First-principles data

formula  symmetry  method  remark  result
ordered Cd₀.₅Zn₀.₅Te₀.₇₅Se₀.₂₅  R3m  PET-OMAD-S (machine-learned potential)  -  shear modulus (Hill average) 17.50 GPa; Young's modulus (Hill average) 46.66 GPa; elastic constant C11 73.39 GPa; elastic constant C12 33.19 GPa; elastic constant C13 30.95 GPa; elastic constant C33 81.69 GPa
ordered Ba₁.₅Ca₁.₅Hg₂  Amm2  MACE-MPA-0 (machine-learned potential)  -  shear modulus (Hill average) 8.51 GPa; Young's modulus (Hill average) 22.60 GPa; highest zone-centre vibration of the computed cell 125.6 cm⁻¹
ordered Cs₀.₅Rb₀.₅O₃Cl  R3m  MACE-MPA-0 (machine-learned potential)  -  shear modulus (Hill average) 6.52 GPa; Young's modulus (Hill average) 16.87 GPa; elastic constant C11 37.76 GPa; elastic constant C12 14.23 GPa; elastic constant C13 13.48 GPa; elastic constant C33 9.97 GPa
ilmenite-type NaNbO3  R-3  r2SCAN+D3(BJ)  -  shear modulus (Hill average) 45.40 GPa; Young's modulus (Hill average) 116.9 GPa; elastic constant C11 221.0 GPa; elastic constant C12 108.8 GPa; elastic constant C13 36.53 GPa; elastic constant C33 106.8 GPa
SnPbPCl  P2/m  GGA-PBEsol  doubtful  shear modulus (Hill average) 22.50 GPa; Young's modulus (Hill average) 58.34 GPa; Poisson's ratio (Hill average) 0.296; longitudinal speed of sound in a polycrystal 3.523 km/s; transverse speed of sound in a polycrystal 1.896 km/s; elastic Debye temperature 212.7 K
ordered W₀.₅Mo₀.₅Ge₀.₅Si₁.₅  Cm  SevenNet-0 (machine-learned potential)  -  shear modulus (Hill average) 57.16 GPa; Young's modulus (Hill average) 156.6 GPa; Poisson's ratio (Hill average) 0.369
Ge₇Si₅  P3m1  GFN1-xTB (tight binding)  -  shear modulus (Hill average) 37.67 GPa; Young's modulus (Hill average) 96.87 GPa; elastic constant C11 134.0 GPa; elastic constant C12 52.28 GPa; elastic constant C13 39.71 GPa
ScNbInC  P63mc  SevenNet-0 (machine-learned potential)  -  shear modulus (Hill average) 39.37 GPa; Young's modulus (Hill average) 106.6 GPa; elastic constant C11 179.3 GPa; elastic constant C12 94.63 GPa; elastic constant C13 91.00 GPa; elastic constant C33 180.8 GPa
Al₃V₃C₄O₄  Pm  PET-OMat-S (machine-learned potential)  -  shear modulus (Hill average) 35.55 GPa; Young's modulus (Hill average) 94.00 GPa
Y2ScAlN4  Cm  PET-OMat-S (machine-learned potential)  -  shear modulus (Hill average) 44.21 GPa; Young's modulus (Hill average) 117.0 GPa; highest zone-centre vibration of the computed cell 675.3 cm⁻¹; Poisson's ratio (Hill average) 0.324; longitudinal speed of sound in a polycrystal 6.378 km/s; transverse speed of sound in a polycrystal 3.257 km/s
ordered Sc₀.₅In₀.₅N  P2/m  GGA-PBEsol  -  shear modulus (Hill average) 113.3 GPa; Young's modulus (Hill average) 284.8 GPa; Poisson's ratio (Hill average) 0.257
ordered LiTa₀.₇₅Nb₀.₂₅O₃  R3  MACE-MPA-0+D3(BJ) (machine-learned potential)  -  shear modulus (Hill average) 83.28 GPa; Young's modulus (Hill average) 204.3 GPa; highest zone-centre vibration of the computed cell 899.8 cm⁻¹; energy of mixing from LiTaO3 and LiNbO3 in the R3c structure -4.242 meV/atom; Poisson's ratio (Hill average) 0.226; longitudinal speed of sound in a polycrystal 5.930 km/s